Q: What does B2GP-PLYP-D3(BJ)//ωB97X-D3(BJ) give for the gas-phase dissociative electron attachment e⁻ + ZnMe2(PH3) → ZnMe(PH3) + CH3⁻ (remark: not checked against measurements)?
A: The thermochemical threshold energy at 0 K is 3.14 eV.

Task: estimate the transition-state theory on PBEsol result for a single Ir adatom at an Co-substituted A-type step of Ir(111), with every second edge atom replaced by Co (remark: the same calculation in r2SCAN+rVV10 missed its lab check on barriers; the adatom is metastable, as it's lower once it enters or rearranges the surface; the added element's arrangement is assumed; the prefactor is assumed, and may be tenfold off; only a scale, as the barrier is under 3 kT).
Answer: rate per path of descending the step by exchange (250 °C) 1.4e+11 s⁻¹ and rate per path of descending the step by exchange (400 °C) 2.7e+11 s⁻¹

Task: estimate the rev-vdW-DF2//r2SCAN+rVV10 result for the removal of one surface atom as Ni(g) on NiAl(110) surface carrying 1.1 adsorbed sulfur atoms per nm², with no adsorbates beforehand (0.92 nm² surface cell) (remark: not checked against measurements; an upper bound).
Answer: removal energy (at the easiest site found, with any ligands taken from the surface) 5.73 eV

Task: estimate the HSE06 on r2SCAN+rVV10 geometries result for wurtzite GaN with In on 8.33% of the cation sites ((0001) film at -3% biaxial strain, one quasi-random Ga44In4N48 cell) (remark: this method missed its lab check).
Answer: computed band gap (counting any defect levels) 3.00 eV

Task: estimate the r2SCAN+rVV10 on r2SCAN geometries result for Cu interstitial in a-Y2O3 (mean of per-cell minimum-energy sites) (remark: not checked against measurements; a learned potential made the glass).
Answer: transition level above valence band (+2/+1) 1.28 eV

Q: What does LAK on r2SCAN geometries give for an O atom (bonded to 1 Ga and 3 Zn; 3.85 Å from the defect) at an O vacancy holding one H (charge -1; as H on metal; the missing O was bonded to 1 In, 1 Ga and 1 Zn; nearest metals Ga at 1.8 Å, Zn at 2.0 Å, In at 2.5 Å, Zn at 3.0 Å and Zn at 3.3 Å) in amorphous In-Ga-Zn oxide (In:Ga:Zn = 2:1:2) (remark: such values missed their lab check; a learned potential made the glass; it may ionize in a larger cell; metals trap two of the electrons, and in HSE06 such forms are almost never as stable as charge +1; includes a lasting rearrangement of the glass)?
A: The quadrupole coupling C_Q of ¹⁷O is 2.65 MHz.

Q: What does r²SCAN give for aluminum oxide (space group R-3c) (corundum-type, uniaxial strain ⊥ (10-10), laterally clamped)?
A: The true tensile stress (at 1.2% tensile strain) is 5.78 GPa, the true tensile stress (at 3% tensile strain) is 13.7 GPa, the true tensile stress (at 6% tensile strain) is 24.8 GPa, the true tensile stress (at 9% tensile strain) is 33.4 GPa, the true tensile stress (at 12% tensile strain) is 38.0 GPa and the true tensile stress (at 13.4% tensile strain) is 38.5 GPa.

Task: estimate the r2SCAN+rVV10 result for polar orthorhombic (Pca21) HfO2 with Y on 12.5% of the cation sites and Nb on 12.5% of the cation sites (stress-free, one quasi-random Hf24Y4Nb4O64 cell, uniform polarization reversal with oxygen crossing the cation planes, through Pbcm).
Answer: mean travel of the anions relative to the cations 0.698 Å and effective charge of an anion over its travel -2.03 e